The (0001) surface of SrGe4 [R-3m] was studied in r2SCAN, where its surface energy γ equals 0.66 J m⁻².

Within r2SCAN, Ti3Mn3FePd9 [P-3m1, #164] is found to have a theoretical VBM–CBM gap of 0.00 eV.

Within r2SCAN, BaGa2GeTe5 [P-1, #2] is found to have a cell volume per atom of 34.6 Å³ per atom.

The (312) face of Nb6NiAl [Pm-3, #200] was studied in r2SCAN, where its surface energy γ equals 2.28 J m⁻².

Rh2NbAl [P4/mmm, #123] was studied in r2SCAN, where its net spin moment equals 0.00 μ_B/atom.

Within r2SCAN+rVV10, ZnSnSiO5 [P-1, #2] is found to have a cell volume per atom of 11.1 Å³ per atom.

Within r2SCAN, PdV2S4 [C2/m, #12] is found to have a crystal density of 4.82 g/cm3, a signed distance to the hull of all other phases (positive above) of 63 meV per atom, a cohesive energy per atom of 4.56 eV atom⁻¹ and a D(EF) of 0.51 per eV per atom.

Within BEEF-vdW against the same mixture relaxed again, Hf2TiNbGa2 [P-4m2] (compare: mixture) is found to have a formation energy from competing phases (BEEF-vdW) of 38 meV per atom.